Simulation summary

1. AlAuCu3Ga3Zr4 (space group R3m): MACE-MPA-0 (machine-learned potential) transverse speed of sound in a polycrystal 2.416 km/s, elastic Debye temperature 301.9 K
2. Al2In2Mo2Sc (space group Imm2): MACE-MPA-0 (machine-learned potential) transverse speed of sound in a polycrystal 2.839 km/s, elastic Debye temperature 357.5 K
3. Re3PtFe4 (space group Fmm2): PET-OMat-S (machine-learned potential) transverse speed of sound in a polycrystal 3.000 km/s, elastic Debye temperature 426.2 K
4. Fr3KBr3Cl (space group Amm2): PET-MAD-S 1.6+D3(BJ) (machine-learned potential) (remark: doubtful: it relaxed to a cell whose proportions differ from the given one's by over 8%) transverse speed of sound in a polycrystal 0.896 km/s, elastic Debye temperature 84.41 K